Simulation summary

Calculations on RuAsSe (P213) with r²SCAN yield a crystallographic density D_x of 7.86 g/cm3, a cohesive energy of 4.17 eV atom⁻¹ and a Fermi-level density of states of 0.82 per eV per atom. In the lab, RuAsSe (arsenopyrite type, P21/c) shows a density of 8.11 g/cm³ (298 K, X-ray density).
Calculations on Li2HfMoO4 (#119) with r²SCAN yield a crystallographic density D_x of 7.59 g/cm3, a formation energy with respect to competing phases of 258 meV per atom, a cohesive energy of 5.73 eV atom⁻¹ and a Fermi-level density of states of 0.15 per eV per atom.
Calculations on Cs2As4O7 (C2) with r²SCAN yield a crystallographic density D_x of 3.94 g/cm3 and a cohesive energy of 3.97 eV atom⁻¹.
With GGA-PBE, we obtain for NaFe4Sb12 skutterudite a crystallographic density D_x of 7.26 g/cm3, a formation energy with respect to competing phases of -19 meV per atom, a cohesive energy of 3.19 eV atom⁻¹ and a Fermi-level density of states of 0.78 per eV per atom.
Calculations on Rb2GeBr4 (I4/mmm) with r²SCAN yield a crystallographic density D_x of 3.63 g/cm3, a formation energy with respect to competing phases of 24 meV per atom and a cohesive energy of 2.93 eV atom⁻¹.
Calculations on RbLa2I5 (#140) with r2SCAN+rVV10 yield a crystallographic density D_x of 5.46 g/cm3, a formation energy with respect to competing phases of 35 meV per atom and a cohesive energy of 3.71 eV atom⁻¹.
With r2SCAN+rVV10, we obtain for Ga(OH)F2 (#1) a crystallographic density D_x of 4.45 g/cm3, a formation energy with respect to competing phases of 19 meV per atom and a cohesive energy of 4.26 eV atom⁻¹.
Calculations on WIBr2 (#63) with r2SCAN+U yield a crystallographic density D_x of 5.46 g/cm3.
Calculations on BaGaGe5 (#5) with GGA-PBEsol yield a crystallographic density D_x of 5.53 g/cm3 and a Fermi-level density of states of 0.22 per eV per atom.
Calculations on Na3BaMnO5 (#1) with r²SCAN yield a crystallographic density D_x of 4.03 g/cm3 and a cohesive energy of 4.22 eV atom⁻¹.
Calculations on sulfur dioxide (SO2) (#41) with r2SCAN+D4 yield a crystallographic density D_x of 2.03 g/cm3 and a formation energy with respect to competing phases of -36 meV per atom. As measured, SO2 (phase not stated) has a density of 1.928 g/cm³ (82 K).
Calculations on LuIrC (#131) with rev-vdW-DF2 yield a crystallographic density D_x of 13.59 g/cm3 and a Fermi-level density of states of 0.313 per eV per atom.
With r2SCAN+rVV10, we obtain for RaBaI3 (#36) a crystallographic density D_x of 5.32 g/cm3 and a cohesive energy of 3.50 eV atom⁻¹.
Calculations on K2SnF6 (P-3m1) with r²SCAN yield a crystallographic density D_x of 3.76 g/cm3, a formation energy with respect to competing phases of -68 meV per atom and a cohesive energy of 4.13 eV atom⁻¹.
With GGA-PBE, we obtain for Ti5PtBi2 (#140) a crystallographic density D_x of 9.30 g/cm3, a formation energy with respect to competing phases of 66 meV per atom, a cohesive energy of 4.98 eV atom⁻¹ and a Fermi-level density of states of 1.51 per eV per atom.
With r2SCAN+rVV10, we obtain for Li2TcI6 (#148) a crystallographic density D_x of 5.00 g/cm3, a formation energy with respect to competing phases of -21 meV per atom and a cohesive energy of 2.81 eV atom⁻¹.